{"formula": "Ta₃Mo₃N₄", "sg": "#99", "case": "(110)-oriented surface, film thickness 6.4 Å", "xc": "r2SCAN+rVV10", "remark": "doubtful: it includes the strain energy of another functional's geometry", "surface energy γ [J/m2]": 2.70}
{"formula": "Cd₂ZnS₃", "sg": "#5", "xc": "PBE0@PBE", "calculated band gap [eV]": 3.10}